DFT results

optPBE-vdW run on orthorhombic Nb5Pd [Cmmm], (010) biaxial strain, ε = +1% finished: density of states within about 0.2 eV of the Fermi level = 0.906 states/eV per atom, energy relative to the unstrained cell = 2.236 meV/atom, mean in-plane stress, positive in tension = 2.414 GPa
DFT (r2SCAN) run on monoclinic Ta2NbOs3Rh6 [C2/m] finished: formation energy = -0.4 eV/atom
hybrid DFT (HSE06) run on monoclinic RbTlPdF3Br [Pm] finished: highest zone-centre vibration of the computed cell = 504.2 cm⁻¹, energy of mixing from Rb2PdF3Br and Tl2PdF3Br in the Amm2 structure = -0.849 meV/atom
hybrid DFT (HSE06) run on Ag2Al2SeS3 [C2] finished: formation energy = -0.9 eV/atom
PET-OMAD-S (machine-learned potential) run on Ni3C [R-3c], -1% biaxial strain in the (10-10) plane finished: lowest optical phonon at the zone centre (negative if imaginary) = 138.5 cm⁻¹
DFT-PBEsol run on monoclinic SrLaF5 [C2/c] finished: mean electronic relative permittivity = 2.594, long-wavelength refractive index (mean over directions) = 1.611
AM05 run on orthorhombic ZnAlInO4 [Imma] (remark: doubtful: it includes the strain energy of another functional's geometry) finished: formation energy = -2.0 eV/atom
hybrid DFT (HSE06) run on monoclinic BaMgC2N4 [P2/m] finished: calculated band gap = 3.9 eV
rVV10 run on NbZnI4 [C2/m] finished: bulk modulus = 22 GPa
MACE-MPA-0+D3(BJ) (machine-learned potential) run on monoclinic InTe [C2/m] (remark: without LO-TO splitting) finished: highest zone-center phonon frequency = 192 cm-1
DFT (r2SCAN) run on L21 MnFe2Ga (remark: not the ground state) finished: lattice constant a = 5.834 Å, density = 7.907 g/cm³, mean distance to the nearest neighbour = 2.526 Å
DFT-PBEsol run on tetragonal Sr2Si3Al5 [P-4m2] finished: lowest optical phonon at the zone centre (negative if imaginary) = 67.66 cm⁻¹, resistivity from phonons at 300 K (in the basal plane) = 20.09 μΩ cm, resistivity from phonons at 300 K (along c) = 109.5 μΩ cm, electron-phonon coupling constant λ = 0.655, electrons' mean free path at 300 K = 5.536 nm
PET-OMAD-S (machine-learned potential) run on PbGe7 [I-42m] finished: lowest optical phonon at the zone centre (negative if imaginary) = 51.02 cm⁻¹
DFT (r2SCAN) run on cubic Pd2AgAs [Fm-3m], same cell size and shape as Pd2AgSb finished: density of states within about 0.2 eV of the Fermi level = 0.422 states/eV per atom, mean Fermi velocity = 6.554 10⁵ m/s, Drude plasma energy (mean over directions) = 5.374 eV, resistivity times mean free path, ρλ (mean over directions) = 11.49 10⁻¹⁶ Ω m²
DFT-PBEsol run on cubic CaYCu4 [F-43m] finished: volume = 16 Å³/atom
DFT (r2SCAN) run on rhombohedral Sr2PtCu [R3m], same cell size and shape as Sr2NiCu finished: lowest optical phonon at the zone centre (negative if imaginary) = 79.32 cm⁻¹